Calculated properties

| Compound | Space group | Case | Functional | Remark | Result |
|---|---|---|---|---|---|
| GaCu3Sc2 | R-3m, #166 | - | HSE06 | - | density of states N(E) averaged over approximately EF ± 0.4 eV 0.486 states/eV per atom |
| Pt9Hf2Sb | P4/mmm, #123 | v(Pt)^× defect (site 1 of 4), 24 atoms per supercell | v2-sregTM | - | density of states N(E) averaged over approximately EF ± 0.4 eV 0.386 states/eV per atom |
| W2MoTaB2 | Cmmm, #65 | - | PBEsol | - | density of states N(E) averaged over approximately EF ± 0.4 eV 0.439 states/eV per atom; ΔE_mix vs. P4/mbm TaWB and P4/mbm MoWB -6.504 meV/atom |
| TiMg | P4/nmm, #129 | Zn(Mg) defect, substitution level 1/18 | r2SCAN+rVV10 | - | density of states N(E) averaged over approximately EF ± 0.4 eV 0.608 states/eV per atom |
| Mg2BaLi2Si2 | R-3m, #166 | Au(Li) defect, substitution level 1/14 | r2SCAN | - | density of states N(E) averaged over approximately EF ± 0.4 eV 0.131 states/eV per atom |
| TaNbC2 | P-6m2 | Sn substituting for Nb, 1 in 8 | r2SCAN+rVV10 | doubtful | density of states N(E) averaged over approximately EF ± 0.4 eV 0.332 states/eV per atom |
| Mg3RhZn8 | Cm | neutral Zn vacancy (site 3 of 4), 36-atom cell | r2SCAN | doubtful: a label or description may not fit the structure that was computed | density of states N(E) averaged over approximately EF ± 0.4 eV 0.255 states/eV per atom |
| FeCo3Ni12 | P4/mmm | Mn substituting for Co (site 1 of 2), 16.7% Mn | r2SCAN | - | density of states N(E) averaged over approximately EF ± 0.4 eV 0.866 states/eV per atom; spin polarization near the Fermi level -69.12 %; net spin magnetic moment per cell 36.99 μ_B; largest local spin magnetic moment μ_spin 3.626 μ_B |
| Nb3Ta10 | P-1, #2 | - | HSE06 | - | density of states N(E) averaged over approximately EF ± 0.4 eV 1.082 states/eV per atom |
| Ti4Ba3O9 | R-3m, #166 | - | SCAN | - | density of states N(E) averaged over approximately EF ± 0.4 eV 0.332 states/eV per atom; spin polarization near the Fermi level 57.17 %; largest local spin magnetic moment μ_spin 0.847 μ_B |
| Ga4Ag6Ca | P-6m2, #187 | - | vdW-DF3-opt1 | - | density of states N(E) averaged over approximately EF ± 0.4 eV 0.362 states/eV per atom |
| Pd3RhCa2Ge4 | P-4m2, #115 | v(Ca)^× defect, 40 atoms per supercell | PBEsol | - | density of states N(E) averaged over approximately EF ± 0.4 eV 0.445 states/eV per atom |
| C54 TiSi2 | Fddd, #70 | - | PBEsol | - | density of states N(E) averaged over approximately EF ± 0.4 eV 0.361 states/eV per atom |
| GaPt2SrGe | P4/nmm, #129 | v(Pt)^× defect (4-fold site), 30 atoms per supercell | r2SCAN | - | density of states N(E) averaged over approximately EF ± 0.4 eV 0.500 states/eV per atom |
| Mg8SrBa3 | R3m, #160 | Li(Mg) defect (site 4 of 4), substitution level 1/32 | PBEsol | - | density of states N(E) averaged over approximately EF ± 0.4 eV 0.872 states/eV per atom |
| Ir4MnV3 | Cmmm, #65 | Cu(Ir) defect (site 2 of 2), substitution level 1/16 | PBEsol | doubtful | density of states N(E) averaged over approximately EF ± 0.4 eV 0.920 states/eV per atom; spin polarization near the Fermi level 0.20 %; net spin magnetic moment per cell 2.09 μ_B; largest local spin magnetic moment μ_spin 1.753 μ_B |